Simulation summary

With DD-PBE0 on HSE06 geometries, we obtain for a nearest-neighbor $\mathrm{Mg_{Al}}$–$\mathrm{Si_{Al}}$ pair in alpha-Al$_2$O$_3$ [R-3c, #167] (-1 charge state, S = 1/2, symmetry close to C1) (remark: this charge is never the stable one) a summed spin population Σρ(Al) of 0.03 electrons, a summed spin population Σρ(Mg) of 0.00 electrons, a summed spin population Σρ(O) of 0.45 electrons and a summed spin population Σρ(Si) of 0.52 electrons.
Calculations on a nearest-neighbor $\mathrm{Al_{Hf}}$–$\mathrm{Si_{Hf}}$ pair in polar orthorhombic HfO$_2$ [Pca2$_1$, #29] (0 charge state, S = 1/2, symmetry close to C1) with DD-PBE0 on HSE06 geometries (remark: a lower, rearranged state exists; the electron may be partly the host's own) yield a summed spin population Σρ(Al) of -0.01 electrons, a summed spin population Σρ(Hf) of -0.01 electrons, a summed spin population Σρ(O) of 1.03 electrons and a summed spin population Σρ(Si) of 0.00 electrons.
Calculations on a nearest-neighbor $\mathrm{Ge_{Al}}$–$\mathrm{Hf_{Al}}$ pair in 2H-AlN (net charge -1, electron spin 1/2, roughly Cs local symmetry) with r2SCAN on HSE06 geometries yield a summed spin population Σρ(Al) of 0.17 electrons, a summed spin population Σρ(Ge) of 0.17 electrons, a summed spin population Σρ(Hf) of 0.37 electrons and a summed spin population Σρ(N) of 0.30 electrons.
Calculations on a nearest-neighbor $\mathrm{Al_{Si}}$–$\mathrm{Ti_{Si}}$ pair in beta-Si$_3$N$_4$ [P6$_3$/m, #176] (0 charge state, S = 1/2, symmetry close to C1) with PBEsol on HSE06 geometries yield a summed spin population Σρ(Al) of 0.00 electrons, a summed spin population Σρ(N) of 1.00 electrons, a summed spin population Σρ(Si) of 0.01 electrons and a summed spin population Σρ(Ti) of 0.00 electrons.
With DD-PBE0 on HSE06 geometries, we obtain for a $\mathrm{Al_{Ge}}$ center in α-quartz GeO$_2$ [P3$_1$21, #152] (0 charge state, S = 1/2, symmetry close to C1) (remark: HSE06, which gave the structure, may spread the hole too far) a summed spin population Σρ(Al) of -0.01 electrons, a summed spin population Σρ(Ge) of -0.01 electrons and a summed spin population Σρ(O) of 1.02 electrons.
With DD-PBE0 on HSE06 geometries, we obtain for a nearest-neighbor $\mathrm{Al_{C}}$–$\mathrm{V_{C}}$ pair in C [Fd-3m, #227] (net charge 0, electron spin 1/2, roughly Cs local symmetry) a summed spin population Σρ(Al) of 0.02 electrons and a summed spin population Σρ(C) of 0.98 electrons.
Calculations on Al on Zr's site next to C on O's site in HfZrO4 [Pc] (polar orthorhombic phase, Hf and Zr in alternate (001) planes, charge 0, spin 1/2, on the O site with 1 Hf and 2 Zr at a mean 2.11 Å, about C1 symmetry) with hybrid DFT (HSE06) yield a summed spin population Σρ(Al) of 0.01 electrons, a summed spin population Σρ(C) of 0.76 electrons, a summed spin population Σρ(Hf) of 0.01 electrons, a summed spin population Σρ(O) of 0.20 electrons and a summed spin population Σρ(Zr) of 0.02 electrons.
With DD-PBE0 on HSE06 geometries, we obtain for a nearest-neighbor $\mathrm{Al_{Si}}$–$\mathrm{Si_{Hf}}$ pair in zircon-type HfSiO$_4$ (0 charge state, S = 1/2, symmetry close to C1) (remark: a lower, rearranged state exists) a summed spin population Σρ(Al) of 0.00 electrons, a summed spin population Σρ(Hf) of 0.00 electrons, a summed spin population Σρ(O) of 1.02 electrons and a summed spin population Σρ(Si) of -0.01 electrons.